Calculated properties

When an O atom (bonded to 2 In and 2 Zn; 3.07 Å from the defect) at interstitial H (charge -1; as H on metal; nearest metals Zn at 1.7 Å, Zn at 1.7 Å, Zn at 2.7 Å, In at 2.9 Å and Zn at 3.0 Å) in amorphous In-Ga-Zn-O (In:Ga:Zn = 1:1:2) is calculated with DFT (r2SCAN) (remark: not checked against measurements; a learned potential made the glass; usually not the lowest form at this charge; without the cell's charged background, about 0.2 eV higher per unit of positive charge; with the core hole its sign may differ), the initial-state O 1s binding-energy shift (relative to its element's mean in the defect-free film) is 0.06 eV and the initial-state O 1s binding-energy shift (relative to the same atom without the defect) is 0.22 eV. We ran DFT (r2SCAN) on an O atom (bonded to 3 In and 1 Zn; 3.31 Å from the defect) at an O vacancy (charge 0; the missing O was bonded to 4 In; nearest metals In at 2.2 Å, In at 2.2 Å, In at 2.4 Å, In at 2.4 Å and In at 3.1 Å) in amorphous In-Ga-Zn-O (In:Ga:Zn = 4:2:3) (remark: not checked against measurements; a learned potential made the glass; with the core hole its sign may differ) and found that its initial-state O 1s binding-energy shift (relative to its element's mean in the defect-free film) is 0.34 eV and its initial-state O 1s binding-energy shift (relative to the same atom without the defect) is 0.19 eV.